CrAgLi2F8 (space group Cmmm, orthorhombic) was studied in r²SCAN+U, where its separation of the two highest valence bands in the VBM spin channel equals 0.42 eV.
NpKCl5 (space group C2/c, monoclinic) was studied in r²SCAN+rVV10, where its separation of the two highest valence bands in the VBM spin channel equals 0.18 eV.